MnCoNi2 (F-43m, no. 216) | PBE | cell volume per atom: 11.6 A^3/atom
AgF2 (argentic fluoride) (Fm-3m, no. 225) | PBE+D3(BJ) | density of electronic states g(E) within roughly 0.2 eV on either side of the Fermi level: 2.025 states/eV per atom | avg. Fermi velocity vF: 1.051 10⁵ m/s | relative energy E_rel (reference: P21/c structure): 154.3 meV atom⁻¹